DFT results

The neutral point defect V_Mo in TaMoSe4 (P-6m2) (24-atom supercell, elemental reference states) was studied in PET-OMAD-S (machine-learned potential) (remark: doubtful: it includes the strain energy of another functional's geometry), where its formation enthalpy equals 5.05 eV.
Within rVV10, 3R-MoTe2 is found to have a calculated energy band gap of 0.71 eV. Measurements on MoTe2 (2H) find a band gap of 1.0 eV (bulk, approximate value).
Within DFT-PBE, the (11-20) face of In4GaAs4Sb (R3m) (6.5 Å thick layer) is found to have a calculated energy band gap of 0.32 eV.
Within DFT (r2SCAN), the neutral point defect Al_i in hcp Al (periodic cell with 72 atoms) is found to have a density of states N(E) averaged over approximately EF ± 0.4 eV of 0.441 states/eV per atom.
Within PBE0@PBE, the (010) face of Mg2SnO4 (Pbam) (14.7 Å thick layer) is found to have a VBM depth below vacuum of 8.40 eV.
Within HSE06@PBE, the (110) face of Li2SiO3 (Cmc21) (4.6 Å thick layer) is found to have an EA of 2.02 eV.
Within PBE+D3(BJ)+SOC, the (110) surface of zinc-blende MgSe (F-43m) (12.6 Å film) (remark: doubtful: it includes the strain energy of another functional's geometry) is found to have a γ_surf of 0.64 J/m^2.
Within DFT (LDA), a sheet of ordered In0.5Ga0.5Se (R3m) (thickness of 3 layers) is found to have a cleavage energy Ecl of 0.17 J/m^2.
Within DFT (LDA), the (100) face of GaAl2P3 (I-4m2) (5.8 Å thick layer) (remark: doubtful: it includes the strain energy of another functional's geometry) is found to have a γ_surf of 1.10 J/m^2.
Within DFT-PBE, NbZr2TiSi4 (Pm) is found to have a crystal density of 5.485 g/cm^3, a mean NN distance of 2.548 Å, a unit-cell parameter a of 6.797 Å, a cell parameter along the b axis of 3.749 Å, a unit-cell edge length c of 10.35 Å and a lattice angle β of the conventional cell of 90.06 °.
Within GFN1-xTB (tight binding), Mo2WVS8 (Pmm2) (remark: doubtful: it relaxed to a cell whose proportions differ from the given one's by over 8%) is found to have a bulk modulus of 51 GPa.
Within hybrid DFT (HSE06), a sheet of hexagonal GeSb2Te4 (R-3m) (number of layers: 1) is found to have a VBM depth below vacuum of 5.07 eV.
Within PET-OMat-S (machine-learned potential), NiFePdCo (P31m) is found to have a bulk modulus of 82 GPa.
Sb2S3 (Pnma) was studied in PBE0@PBE, where its calculated energy band gap equals 2.34 eV. Experiment gives Sb2S3 (Pnma) a band gap of 1.68 eV.
The neutral point defect H_i in ordered Sn0.2Ge0.8 (C2/m) (in the germanium-rich limit, using a cell of 30 atoms) was studied in WC (remark: doubtful: it includes the strain energy of another functional's geometry), where its formation enthalpy equals 1.35 eV.
Within DFT (r2SCAN), Na4ZnHg3As4 (I-42m) (remark: doubtful) is found to have a density of states N(E) averaged over approximately EF ± 0.4 eV of 0.091 states/eV per atom.
The (11-20) face of NbTaC (P3m1) (4.7 Å thick layer) was studied in DFT-PBE, where its density of states N(E) averaged over approximately EF ± 0.2 eV equals 0.842 states/eV per atom.
Within DFT-PBEsol, the (110) face of AlCu (P4/mmm) (6.0 Å thick layer) is found to have a mean NN distance of 2.552 Å, a film thickness t from the outermost nuclear positions of 4.185 Å and a shortest interatomic distance d_min of 2.525 Å.
The point defect Cu_Pt (next to 2 Li and 10 Pt) in LiPt7 (Fm-3m) (substituted fraction x = 1/28) was studied in DFT-PBEsol, where its density of states N(E) averaged over approximately EF ± 0.4 eV equals 0.948 states/eV per atom.
Within DFT-PBE, the (100) surface of YScN2 (P4/nmm) (6.7 Å film) is found to have an EA of 2.10 eV.
Within DFT (LDA), the (110) surface of chalcopyrite AgInSe2 (I-42d) (8.6 Å film) is found to have a VBM depth below vacuum of 5.70 eV.
Within DFT (r2SCAN), the (010) face of α-LiBO2 (6.6 Å thick layer) is found to have a VBM depth below vacuum of 6.67 eV.
Within DFT (LDA), a sheet of GeSb2Se4 (R3m) (number of layers: 1) (remark: doubtful) is found to have a VBM depth below vacuum of 5.92 eV.
Within DFT-PBEsol, LuH2 (I4/mmm) (at a (001) biaxial strain of -2%) is found to have a density of states N(E) averaged over approximately EF ± 0.4 eV of 0.189 states/eV per atom.
A sheet of PbBr2 (P63mc) (thickness of 3 layers) was studied in r²SCAN+rVV10, where its cleavage energy Ecl equals 0.18 J/m^2.
HfZr3O8 (I-42m) was studied in HSEsol, where its calculated energy band gap equals 5.77 eV.
Within DFT-PBE, the (11-20) face of LaYO3 (P3m1) (7.6 Å thick layer) is found to have an EA of 1.22 eV.
The neutral point defect V_Se in a sheet of GeSe (periodic cell with 36 atoms) was studied in DFT-PBE, where its distance between the outermost atomic planes equals 2.716 Å, its mean outward relaxation of the nearest neighbours around the defect equals -0.445 Å and its maximum atomic displacement in the host lattice equals 0.749 Å.
The (110) face of zinc-blende InAs (12.9 Å thick layer) was studied in DFT-PBEsol, where its VBM depth below vacuum equals 4.87 eV. As measured, the (110) surface of InAs (F-43m) has an ionisation energy of 5.31 eV (single crystal, (110) face, 2.5e+15 carriers per cm³, 300 K, photoelectric emission).
Within DFT-PBE, ordered Ta0.5Nb0.5C (R-3m) is found to have a unit-cell parameter a of 3.166 Å, a unit-cell edge length c of 15.51 Å, a crystal density of 11.02 g/cm^3, a mean NN distance of 2.234 Å and a shortest interatomic distance d_min of 2.230 Å.
Within DFT-PBEsol, the neutral point defect V_Si (site 1 of 6) in ordered Sn0.2Ge0.2Si0.6 (R3m) (30-atom supercell, elemental reference states) is found to have a formation enthalpy of 2.56 eV.
ordered Al0.5Ga0.5Cl3 (C2) was studied in DFT (LDA) (remark: doubtful), where its electron effective mass m* equals 0.87 m0.